Computed values

| Compound | Space group | Case | Theory | Remark | ⁹¹Zr anisotropic hyperfine coupling constant b (A∥ = a + 2b) [MHz] |
|---|---|---|---|---|---|
| monoclinic zirconia | P2₁/c | complex of Y replacing Zr and Hf replacing Zr (Y_Zr–Hf_Zr), charge +1, spin 1, about C1 symmetry, nucleus: Zr with 7 O at 2.09 to 2.18 Å, 2.18 Å from the atom with the most spin | DD-PBE0 on HSE06 geometries | the isotropic part lacks core polarization | 0.20 |
| HZO (HfZrO₄) | Pc | complex of a H interstitial defect and Si replacing Hf (Hᵢ–Si_Hf), polar orthorhombic phase, Hf and Zr in alternate (001) planes, charge 0, spin 1/2, about C1 symmetry, nucleus: Zr with 7 O at 2.09 to 2.31 Å, 3.3 Å from the atom with the most spin | HSE06 | this charge is never the stable one; the isotropic part lacks core polarization | -0.78 |